{"compound": "Ge2TeS", "space_group": "Pm", "method": "r2SCAN+rVV10", "formation energy from the elements [eV/atom]": -0.09}
{"compound": "SrTiN2", "space_group": "P4/nmm", "method": "r2SCAN with the gap of HSE06, with independent particles", "k (film, λ = 633 nm)": 0.07, "real part of the film's complex refractive index at 633 nm": 3.07}
{"compound": "GaNaO2", "space_group": "Pna21", "method": "ensemble Monte Carlo (on r2SCAN's valleys corrected by HSE06)", "remark": "still rising where the simulation ends", "electron v_d,max [10⁷ cm/s]": 2.25}
{"compound": "CoV2O10P2", "space_group": "P21/c", "method": "r2SCAN+U", "atomic volume [Å3/atom]": 11.4}
{"compound": "Ga4In2O9(10-10) slab", "space_group": "P-3c1", "method": "r2SCAN", "surface energy γ [J/m²]": 1.33}
{"compound": "NdKO2", "space_group": "R-3m", "method": "r2SCAN", "remark": "4f moments left out", "total magnetic moment per atom [μ_B/atom]": 0.00}
{"compound": "VTiO4", "space_group": "P2/c", "method": "r2SCAN+U", "formation energy from the elements [eV/atom]": -2.85}
{"compound": "Zn3TeSe2", "space_group": "Cc", "method": "HSEsol", "total magnetic moment per atom [μ_B/atom]": 0.00}
{"compound": "chalcopyrite GaLiTe2", "space_group": "I-42d", "method": "HSE06+D3", "static dielectric constant": 8.6}
{"compound": "ThCr2Si2-type SrPd2Sb2", "space_group": "I4/mmm", "method": "r2SCAN", "total magnetic moment per atom [μ_B/atom]": 0.00}
{"compound": "chalcopyrite CdGeP2", "space_group": "I-42d", "method": "r2SCAN", "lattice contribution to the thermal conductivity at 300 K, maximized over direction (Boltzmann equation, r2SCAN functional) [W/(m K)]": 14.07}
{"compound": "In4Ba5Sb6", "space_group": "Pmmn", "method": "HSE06", "calculated VBM–CBM gap [eV]": 0.74}
{"compound": "PdCaLi", "space_group": "Pnma", "method": "r2SCAN", "formation energy from the elements [eV/atom]": -0.47}
{"compound": "BeSiSb2", "space_group": "I-42d", "method": "a thermal average over PBEsol's bands (fitted to HSE06's, with spin-orbit coupling)", "electron conductivity effective mass (HSE06) [m_e]": 0.391, "hole conductivity effective mass (HSE06 bands) [m_e]": 0.289}
{"compound": "CdMg2Se3", "space_group": "Cmc21", "system": "carriers: holes", "method": "a thermal average over PBEsol's bands (fitted to HSE06's, with spin-orbit coupling)", "hole conductivity effective mass (HSE06 bands) [m_e]": 1.356}
{"compound": "AlPtO4(100) slab", "space_group": "I41md", "method": "r2SCAN", "surface energy γ [J/m²]": 1.38}